Simulation summary

Task: estimate the PET-OMat-S (machine-learned potential) result for GaIn$_{6}$P$_{2}$As$_{5}$ [R3m].
Answer: lowest ω$_{opt}$(Γ) (< 0 if imaginary) 26.68 1/cm

Q: What does r2SCAN+D3(BJ)-ATM give for Cs2CaCd2Te4 [C2/m]?
A: The lowest ω$_{opt}$(Γ) (< 0 if imaginary) is 41.43 1/cm, the relative permittivity ε$_{r}$ (electronic contribution, averaged over directions) is 5.380 and the orientationally averaged refractive index in the long-wavelength limit is 2.320.

Q: What does PET-OMat-S (machine-learned potential) give for Nb$_{6}$IrAl [Pm-3]?
A: The lowest ω$_{opt}$(Γ) (< 0 if imaginary) is 116.1 1/cm.

Q: What does PET-OMat-S (machine-learned potential) give for MgPb2S2Se [Immm]?
A: The lowest ω$_{opt}$(Γ) (< 0 if imaginary) is 35.48 1/cm.

Task: estimate the PBEsol result for V$_{5}$Pd [Cmmm] (with the lattice vectors of Nb$_{5}$Pd).
Answer: lowest ω$_{opt}$(Γ) (< 0 if imaginary) 42.53 1/cm

Task: estimate the MACE-MPA-0 (machine-learned potential) result for NaLi$_{2}$AcP$_{2}$ [P-3m1].
Answer: lowest ω$_{opt}$(Γ) (< 0 if imaginary) 99.91 1/cm

Task: estimate the PBEsol result for SrCa$_{2}$NAs [P4/mmm].
Answer: lowest ω$_{opt}$(Γ) (< 0 if imaginary) 21.07 1/cm

Q: What does PET-OMAD-S (machine-learned potential) give for NaTlSe$_{2}$S [Cm] (remark: doubtful: it relaxed to a cell whose proportions differ from the given one's by over 8%)?
A: The lowest ω$_{opt}$(Γ) (< 0 if imaginary) is 45.60 1/cm.

Q: What does HSEsol give for CaYCuSi [F-43m]?
A: The lowest ω$_{opt}$(Γ) (< 0 if imaginary) is 96.90 1/cm.

Q: What does PBEsol give for Co2Zn2Ge [P-3m1] (-1.6% uniaxial strain along [11-20])?
A: The lowest ω$_{opt}$(Γ) (< 0 if imaginary) is 119.1 1/cm.

Task: estimate the r2SCAN+D3(BJ) result for AgH4WNS4 [I-4].
Answer: lowest ω$_{opt}$(Γ) (< 0 if imaginary) -174.2 1/cm

Q: What does LDA give for SiGe4C [I-4m2] (at 3 GPa)?
A: The lowest ω$_{opt}$(Γ) (< 0 if imaginary) is 83.03 1/cm.

Q: What does r2SCAN give for FeB-type TiSi [Pnma] (under biaxial strain of -0.5% in the (001) plane)?
A: The lowest ω$_{opt}$(Γ) (< 0 if imaginary) is 174.2 1/cm.

Task: estimate the PBEsol result for InGa$_{3}$P$_{2}$Sb$_{2}$ [P-4m2] (-3% biaxial (001) strain at constant perpendicular cell length).
Answer: lowest ω$_{opt}$(Γ) (< 0 if imaginary) 38.91 1/cm

Task: estimate the MACE-MPA-0 (machine-learned potential) result for SrSn$_{2}$Te$_{3}$ [P-3m1].
Answer: lowest ω$_{opt}$(Γ) (< 0 if imaginary) 18.77 1/cm

Task: estimate the PET-MAD-S 1.6 (machine-learned potential) result for LuNbN2 [P63/mmc].
Answer: lowest ω$_{opt}$(Γ) (< 0 if imaginary) 88.09 1/cm